Computed values

Calculations on Li<sub>2</sub>Cr<sub>3</sub>PaN<sub>6</sub> (lithium chromium protactinium nitride) in C2/m with DFT (r2SCAN) yield a V<sub>zz</sub>(Li) of -0.12 ×10²¹ V/m², an EFG asymmetry parameter η at the Li site of 0.37, a magnitude of e²qQ/h at the Li site of 0.112 MHz and a highest-frequency Li NQR line of 0.057 MHz.

With r2SCAN+U, we obtain for Ac2MnIrO8 in P-1 a V<sub>zz</sub>(Mn) of 4.17 ×10²¹ V/m², an EFG asymmetry parameter η at the Mn site of 0.89, a magnitude of e²qQ/h at the Mn site of 33.3 MHz, a highest-frequency Mn NQR line of 8.97 MHz, a V<sub>zz</sub>(Ac) of -24.9 ×10²¹ V/m² and an EFG asymmetry parameter η at the Ac site of 0.57.